{"compound": "substrate-free HfO₂ film 6 cation layers thick, cut parallel to the (001) plane of the tetragonal P42/nmc crystal", "system": "indices referred to a 3.6 × 3.6 × 5.2 Å cell, 1 × (2 N substituting for 3 O) per 25 Å² surface cell on each side", "method": "LDA on r²SCAN+rVV10 geometries", "remark": "not checked against measurements; the film left that phase as it relaxed, and what it became depends on the search; the bare film is only metastable", "energy change from the bare film (per 3 O replaced by 2 N, taking up NH3 and giving off H2O, negative if favorable) [eV]": 5.012}